First-principles data

D019 WIr3 (P6_3/mmc), rhodium dopant on a tungsten site, site fraction 1/6
functional: r2SCAN+SOC
remark: doubtful: it includes the strain energy of another functional's geometry
substitution energy: 1.72 eV